First-principles data

Ba<sub>9</sub>In<sub>3</sub>N<sub>2</sub> (P-3m1) by r2SCAN meta-GGA => average Bader volume of Ba 33.8 Å3, average Bader volume of In 64.1 Å3, average Bader volume of N 19.2 Å3
Ni2(O3)(SO4) (Pmn21) by r2SCAN+U => K<sub>0</sub> 96 GPa
Ag<sub>3</sub>Bi<sub>3</sub>SnSe<sub>8</sub> (R-3m) by r2SCAN+rVV10 => 4d orbital population per Ag atom (occupied states) 9.8, DOS-weighted average of E − E<sub>F</sub> over occupied Ag 4d states -3.86 eV, 6s orbital population per Bi atom (occupied states) 2.0, DOS-weighted average of E − E<sub>F</sub> over occupied Bi 6s states -10.77 eV, 6p orbital population per Bi atom (occupied states) 2.3, 5s orbital population per Sn atom (occupied states) 1.3
Li4(OH)3Cl (P21/m) by r2SCAN meta-GGA => splitting of the top two valence bands 0.00 eV
Y<sub>4</sub>N<sub>2</sub>S<sub>3</sub> (Pnnm) by r2SCAN meta-GGA => elastic tensor component C<sub>44</sub> 51.7 GPa, elastic tensor component C<sub>55</sub> 55.3 GPa, elastic tensor component C<sub>66</sub> 43.7 GPa
AcNiF<sub>6</sub> (C2/m) by r2SCAN+U shifted to the HSE06 gap => b-axis refractive index at 589 nm 1.68, n<sub>c</sub>(589 nm) 1.71, index of refraction for 589 nm light polarized perpendicular to the bc-plane 1.79
NiMn<sub>2</sub>N<sub>2</sub> (C2/m) by r2SCAN meta-GGA => V<sub>zz</sub>(Ni) -4.48 ×10²¹ V/m², quadrupole asymmetry parameter for nickel 0.66, abs(C<sub>Q</sub>) for Ni 17.5 MHz, highest pure quadrupole resonance frequency of nickel 9.37 MHz
Sc<sub>6</sub>CuTe<sub>2</sub> (P-62m) by r2SCAN meta-GGA (remark: metallic, and in good metals electrons carry most of the heat) => ratio of bulk to shear moduli (K/G) 1.59, longitudinal sound velocity 5.32 km/s, transverse sound velocity 3.11 km/s, average acoustic velocity 3.45 km/s, T<sub>D</sub> 367 K, minimum phonon thermal conductivity 0.82 W/(m·K)
V3Fe8Al (P3m1) by r2SCAN meta-GGA => μ_Al -0.09 Bohr magnetons
chromium nitride (CrN) (I4/m) by r2SCAN meta-GGA => V<sub>zz</sub>(Cr) -0.87 ×10²¹ V/m², quadrupole asymmetry parameter for chromium 0.32, abs(C<sub>Q</sub>) for Cr 3.16 MHz, highest pure quadrupole resonance frequency of chromium 1.61 MHz, V<sub>zz</sub>(N) 1.01 ×10²¹ V/m², quadrupole asymmetry parameter for nitrogen 0.76
FeNi<sub>4</sub>Ir (Cmmm) by r2SCAN meta-GGA => DOS at E<sub>F</sub> 0.57 per eV per atom
Ba<sub>3</sub>Ga<sub>2</sub>Pb<sub>2</sub> (Immm) by r2SCAN meta-GGA => reflectance at 450 nm 44 %, reflectance at 550 nm 50 %, reflectance at 633 nm 49 %, reflectance at 650 nm 48 %
Rh<sub>2</sub>CoAl (P4/mmm) by r2SCAN meta-GGA => L* value 79, colour parameter a* 3, b* -5, C* value in CIELAB color space 5
LaNiGe3 (I4mm) by r2SCAN meta-GGA => imaginary part of the interband dielectric function at 3 eV 18, imaginary part of the interband dielectric function at 5 eV 11
C14H16AlNS2 (P-1) by r2SCAN+rVV10 => 2p orbital population per N atom (occupied states) 3.6, occupied N 2p band center relative to the valence band maximum -5.13 eV, 1s orbital population per H atom (occupied states) 0.8, occupied H 1s band center relative to the valence band maximum -5.74 eV, 3p orbital population per Al atom (occupied states) 1.2, occupied Al 3p band center relative to the valence band maximum -3.14 eV
Sr2Cu2NpSe5 (C2/m) by r2SCAN+rVV10 => effective mass of electrons at an angle of 6° to the crystallographic c axis 2.4 mₑ, electron mass parallel to the b-axis 4.3 mₑ, effective electron mass at 6° to the a* axis 4.9 mₑ